Calculated properties

Sn for Si in plane 3 (site 3, with 4 Si as neighbours) at a contact of amorphous Y0.33Si0.67 on Si, sample 4 by r2SCAN (VASP, relaxed) → segregation energy relative to the bulk -0.0683 eV, change in electron barrier height (ΔΦB,n) 0.0405 eV, excess volume introduced by the dopant 7.27 Å^3
sodium hopping along the O-Si⁴⁺-O unit at site 15, with Si-O-Si bond angles of 143° and 135°, at the -1.5%-strained SiO2/Si(001) interface (model B, net charge +1) by PET-MAD (a learned potential) → hop reaction energy (EFS − EIS) -1.03 eV, migration energy 0.0953 eV
In_Si at the a-Ti0.50Si0.50/Si contact (plane 3, site 2, 4 Si neighbours, sample 10) by a tunnelling model on r2SCAN (VASP, relaxed) → log10 of the specific contact resistance in Ω cm² -9.03
In-doped a-Ti0.62(Si,Ge)0.38/Si0.5Ge0.5 interface (sample 3, dopant on Si site 1 in layer 1, coordination 3 Ti + 2 Ge + 1 Si) by PET-MAD (a learned potential, unrelaxed) → segregation energy relative to the bulk -0.256 eV
lithium diffusion via Si⁰–Si²⁺–O at the +4.0% strained Si(001)/SiO2 interface (model A, entry 10, d(Si–Si) = 2.37 Å, ∠Si–O–Si = 138°) by PET-MAD (a learned potential) → hop reaction energy (EFS − EIS) -0.753 eV, migration energy 0.141 eV
Ir Σ3(112) GB + P_i (site 1, 2× cell) by PET-MAD (a learned potential) → per-defect segregation energy -0.963 eV, grain boundary energy 0.418 J/m², excess volume ΔV/A 0.479 Å
S for Ge in plane 5 (site 8, with 1 Ge and 3 Si as neighbours) at a contact of amorphous Ti0.50(Si,Ge)0.50 on Si0.5Ge0.5, wide sample 3 by r2SCAN (our DFT code, on VASP's structure) → segregation energy relative to the bulk -0.569 eV, change in electron barrier height (ΔΦB,n) -0.519 eV
Ge hopping along O-Si⁴⁺-O at a Si(001)/SiO2 interface, model A (around 18: Si-O-Si 144° and 154°) at +0.7% strain by HSE06 (VASP, on relaxed structures, test path: True) → form. energy w.r.t. the atom in c-Si 2.84 eV, migration energy 1.52 eV
B_Si at the a-Ti0.50Si0.50/Si contact (plane 5, site 1, 4 Si neighbours, sample 1) by r2SCAN (VASP, relaxed, k points: 4) → segregation energy relative to the bulk -0.556 eV, change in electron barrier height (ΔΦB,n) 0.866 eV, excess volume introduced by the dopant -11.3 Å^3
Si hopping along O-Si⁴⁺-CH2(for O) at a rough Si(001)/SiO2 interface (around 32: Si-O-Si 163° and 128°) at +3.9% strain with charge +2 by PET-MAD (a learned potential) → formation energy E_f with respect to the atom in crystalline silicon and a host of the same charge 3.50 eV, hop reaction energy (EFS − EIS) -0.818 eV
a Σ3 twist (110) grain boundary in Cu with S for its roomy atom by PET-MAD (a learned potential, grain ang: 16, relaxed ang: 12) → per-defect segregation energy -0.396 eV, excess volume ΔV/A 0.830 Å
H hopping along Si¹⁺-O-Si⁴⁺ at a Si(110)/SiO2 interface, model D (across 16: Si-O-Si 140°) by HSE06 → form. energy w.r.t. the atom in c-Si -0.0925 eV, hop reaction energy (EFS − EIS) 0.226 eV, migration energy 1.00 eV